DFT results

hexagonal Y8Pd (P-62m), (0001) in-plane biaxial strain of -0.8% / MEAM (force field) / atomic volume 30.5 Å3/atom
orthorhombic Ca2Pt2Li (Immm) / DFT (PBEsol) / DOS near EF (about ±0.2 eV) 0.339 states/eV per atom / Hill shear modulus 32.08 GPa / VRH Young's modulus 83.61 GPa / polycrystalline Poisson's ratio ν (Hill average) 0.303 / polycrystalline longitudinal sound velocity 3.813 km s⁻¹ / polycrystalline transverse sound velocity 2.026 km s⁻¹